{"compound": "InCrO3", "space_group": "Pna21", "system": "ε_biax = +2.4% in the (100) plane", "method": "DFT-PBE", "magnetic moment [μB per atom]": 0.6}